Calculated properties

- InGaZnO4 in P2/m, H(i)–N(O) complex, Ga and Zn ordered in rows, charge 0, on the O site with 2 Ga at 1.90 Å and 2 Zn at 1.99 to 2.34 Å, atom: O with 1 Ga at 1.99 Å and 3 In at 2.19 to 2.28 Å, 2.2 Å from the defect: PBEsol ΔSCF on r²SCAN geometries (remark: such values missed their lab check) O 1s BE shift referenced to the same crystallographic site in the pristine host -0.19 eV, O 1s core-level binding energy shift relative to the average over O sites in the perfect crystal -0.31 eV